Calculated properties

MACE-MPA-0 (machine-learned potential) run on Ru2PtNi in #25 finished: lowest zone-center optical phonon frequency (negative if imaginary) = 98.26 1/cm
rVV10 run on SrGe2Cl6 in C2/m finished: lowest zone-center optical phonon frequency (negative if imaginary) = -59.37 1/cm